First-principles data

(100) CoPt$_2$Ni surface [I4/mmm], 3.8 Å thick film / r²SCAN / magnetic moment: 1.03 Bohr magnetons per atom
rock-salt NbC [Fm-3m], Cu substituting for Nb, 1 in 16 / DFT-LDA / average DOS within approximately ±0.4 eV of the Fermi level: 0.414 states/eV per atom